First-principles data

compound & space group & case & method & result \\
\hline
orthorhombic lanthanum dititanate & Cmc2$_1$, no. 36 & (010) in-plane biaxial strain of -0.5% & GGA-PBEsol & first-shell La bond distance (max.) 3.027 Å; lattice strain perpendicular to the (010) planes 0.408 % \\
C$_2$I$_2$LaY & Cm, no. 8 & (001) in-plane biaxial strain of +1.2% & PBE+D3(BJ) & first-shell La bond distance (max.) 2.851 Å; lattice strain perpendicular to the (001) planes -0.776 % \\
La$_2$LuO$_6$Y & Pm, no. 6 & -2% uniaxial deformation along [001] & GGA-PBE & first-shell La bond distance (max.) 2.775 Å; strain averaged over the two transverse directions 1.337 % \\
La$_2$PtSi$_6$ & Amm2, no. 38 & (001) in-plane biaxial strain of -0.8% & GGA-PBEsol & first-shell La bond distance (max.) 3.361 Å; lattice strain perpendicular to the (001) planes 0.500 % \\
La$_2$O$_6$W & P2$_1$2$_1$2$_1$, no. 19 & +1% uniaxial deformation along [010] & r²SCAN & first-shell La bond distance (max.) 2.691 Å; strain averaged over the two transverse directions -0.286 % \\
orthorhombic AuCaLaSi3 & Amm2 & -0.75% equibiaxial strain in (001) & r²SCAN & first-shell La bond distance (max.) 3.306 Å; lattice strain perpendicular to the (001) planes 0.425 % \\
Ga$_4$La$_2$NiPd & Amm2, no. 38 & +0.5% uniaxial deformation along [010] & GGA-PBEsol & first-shell La bond distance (max.) 3.416 Å; strain averaged over the two transverse directions -0.133 % \\
NdLaCo10 & Pmmm & -1% biaxial strain in the (100) plane & GGA-PBE & first-shell La bond distance (max.) 3.201 Å; lattice strain perpendicular to the (100) planes 1.150 % \\